DFT results

crystal, space group, system, method, remark, result
Hf2ZrS5Se, P3m1, "substitutional iodine on the selenium site (I_Se), substitution level 1/4", r2SCAN+D3(BJ), -, a-axis lattice constant 3.657 Å; lattice parameter c 17.91 Å; mean dopant-site bond length (CN = 3) 2.926 Å; volumetric strain based on volume per atom 0.893 %
BiSb3SeTe5, Cm, "substitutional cadmium on the antimony site (Cd_Sb) (site 3 of 3), substitution level 1/9", r2SCAN+D3(BJ), -, a-axis lattice constant 7.344 Å; b-axis length 4.261 Å; lattice parameter c 20.50 Å; mean dopant-site bond length (CN = 6) 3.050 Å; volumetric strain based on volume per atom -1.365 %
ScGaN2, P3m1, -, PBE, -, a-axis lattice constant 3.391 Å; lattice parameter c 5.313 Å; calculated density 4.479 g/cm³; average nearest-neighbor distance 2.007 Å; shortest nearest-neighbor distance 1.966 Å
proustite silver thioarsenite, -, "substitutional silicon on the arsenic site (Si_As), substitution level 1/4", PBEsol, -, a-axis lattice constant 10.24 Å; lattice parameter c 9.292 Å; mean dopant-site bond length (CN = 3) 2.213 Å; volumetric strain based on volume per atom -1.841 %
zinc telluride (ZnTe), P6422, -, r2SCAN, -, a-axis lattice constant 4.297 Å; lattice parameter c 9.715 Å
FeAlO2Cl2, Pmm2, -, rev-vdW-DF2, not the ground state, a-axis lattice constant 3.204 Å; b-axis length 3.691 Å; lattice parameter c 7.816 Å; calculated density 3.337 g/cm³; average nearest-neighbor distance 2.041 Å; average layer-to-layer distance 7.816 Å
ordered Si0.5Sn0.5, Imm2, -, PBEsol, -, a-axis lattice constant 4.196 Å; b-axis length 4.246 Å; lattice parameter c 18.00 Å; calculated density 4.560 g/cm³; average nearest-neighbor distance 2.537 Å; d_min (non-H atoms only) 2.437 Å
Ga3Al2P3As2, Cm, "substitutional mercury on the gallium site (Hg_Ga) (next to 3 As and 1 P), Hg doping level: 11.1%", PBE, -, a-axis lattice constant 13.21 Å; b-axis length 3.938 Å; lattice parameter c 9.782 Å; mean dopant-site bond length (CN = 4) 2.602 Å; volumetric strain based on volume per atom 1.294 %